Formula, Space group, Case, experimental value, Functional, Minimum optical phonon frequency ω_min at the Γ point (imaginary modes negative) [1/cm], ⟨ε∞⟩
SiC, #156, "biaxial ε∥ = +1.5%, (0001) plane", "unstrained SiC (3C, F-43m): electronic permittivity 6.52 (index squared extrapolated to zero photon energy, refractive index extrapolation)", GGA-PBE, 164.7, 7.159